Calculations on the (11-20) surface of KNO3 in R3m (11.0 Å film) with revTPSS (remark: doubtful: it includes the strain energy of another functional's geometry) yield a surface energy σ of 0.15 J/m^2.
Calculations on neutral As_P in AlAs2GaIn4P4 in P2, no. 3 (24-atom supercell, referenced to the pure elements) with PBE (remark: doubtful: it includes the strain energy of another functional's geometry) yield an E_form of 0.22 eV.
Calculations on Ge substituting for Si in PbSi2C3 in Imm2 (1 in 10) with PBE0@PBE yield a computed largest gap near EF of 2.169 eV and a computed HOMO-LUMO gap of 2.169 eV.
Calculations on N_O (6-fold site) in Sr2GaTaO6 (strontium gallium tantalum oxide) in I4/m, no. 87 (substituted fraction x = 1/24) with r2SCAN (remark: doubtful: it includes the strain energy of another functional's geometry) yield a substitution energy E_sub of 5.55 eV.
Calculations on KMnFeAs2 in Cmme with LDA yield a net magnetic moment μ of 0.49 μ_B/atom.
Calculations on the Mg-Ag-Zn compound Mg5Ag2Zn5 in Pm, no. 6 with PBE yield a mean atomic volume of 18.2 Å³/atom.
With WC, we obtain for a sheet of BiSbSe2Te an E_vac − E_VBM of 5.79 eV.
Calculations on a (1 1 0) slab of Cu (8.7 Å thin film) with LDA yield an average nearest-neighbor distance of 2.432 angstrom, a film thickness t from the outermost nuclear positions of 7.307 angstrom and a minimum nearest-neighbour distance of 2.417 angstrom.
Calculations on GeO8SnZr2 in I-42m, no. 121 with LDA yield an average electron effective mass of 0.46 m_e.
With PBEsol, we obtain for a (1 0 0) slab of alpha-CdO4S in Pmn21, no. 31 (13.2 Å thin film) (remark: doubtful: it includes the strain energy of another functional's geometry) a surface energy σ of 0.39 J/m^2.
With PBE+D3(BJ), we obtain for neutral V_Sb (site 2 of 4) in Al3AsIn2Sb4 in Cm, no. 8 (30-atom simulation cell) a computed HOMO-LUMO gap of 0.000 eV.
Calculations on a (11-20) slab of CSi7 in R3m, no. 160 (7.3 Å thin film) with LDA yield an electronic density of states near the Fermi level (within about 0.2 eV) of 0.233 states/eV per atom.
Calculations on O_N (4-fold site) in HgTiN2 (mercury titanium nitride) in P3m1, no. 156 (substituted fraction x = 1/18) with LDA (remark: doubtful: it includes the strain energy of another functional's geometry) yield a substitution energy E_sub of -1.97 eV.
With PET-MAD-S 1.6 (machine-learned potential), we obtain for the (11-20) surface of Hg2SeTe in P3m1 (11.2 Å film) a surface energy σ of 0.15 J/m^2.
With RPBE, we obtain for neutral F_i in SnSi5 (tin silicide) in I-4m2, no. 119 (30-atom simulation cell) a computed largest gap near EF of 0.297 eV and a computed HOMO-LUMO gap of 0.000 eV.
Calculations on Sr2HfRuO6 (strontium hafnium ruthenium oxide) in I4/m, no. 87 with SevenNet-l3i5 (machine-learned potential) (remark: without LO-TO splitting) yield a highest phonon wavenumber at q = 0 (without LO–TO splitting) of 784 1/cm.